Simulation summary

| crystal | space group | case | functional | result |
|---|---|---|---|---|
| In3Sb2As | I4/mmm | +1.6% uniaxial strain along [110], other dimensions held | r²SCAN | mean density of states in a window of roughly ±0.2 eV centred on EF 0.559 states/eV per atom; strain energy 2.411 meV/atom; σ (uniaxial, tension positive) 1.778 GPa |
| Ti (titanium) | P6/mmm, No. 191 | +3.6% shear, axes [112̄0] and [11̄00] | AM05 | mean density of states in a window of roughly ±0.2 eV centred on EF 1.011 states/eV per atom; average band velocity magnitude at EF 2.145 10⁵ m/s |